Ce_Zn-doped MgZnO2 (Pmc21) at 6.25% site fraction, 1.3×10²¹ Ce/cm³ (non-SOC calculation, ordered alloy host at its undoped r2SCAN lattice constants, periodic neutral impurity array) was studied in TASK on r2SCAN geometries (remark: not checked against measurements), where its band centre of the majority-spin Ce d states in the conduction band above the VBM equals 7.01 eV, its E_min(Ce d, majority spin, CB) − E_VBM equals 6.80 eV, its top of the spin-majority Ce d-derived band in the CB, measured from the VBM equals 7.26 eV, its filling of the majority-spin cerium d level in the conduction band equals 0.0 % and its PDOS weight on Ce of the majority-spin Ce-d conduction-band level equals 61 %.
orthorhombic MgZnO2 (Pmc2₁) doped with Ce at 3.12% of the Zn sites, i.e. 6.6×10²⁰ Ce per cm³ (non-SOC calculation, ordered alloy host at its undoped r2SCAN lattice constants, periodic neutral impurity array) was studied in r2SCAN (remark: not checked against measurements; its carriers are neither clearly free nor bound), where its band centre of the majority-spin Ce d states in the conduction band above the VBM equals 6.04 eV, its E_min(Ce d, majority spin, CB) − E_VBM equals 5.95 eV, its top of the spin-majority Ce d-derived band in the CB, measured from the VBM equals 6.16 eV, its filling of the majority-spin cerium d level in the conduction band equals 0.0 % and its PDOS weight on Ce of the majority-spin Ce-d conduction-band level equals 45 %.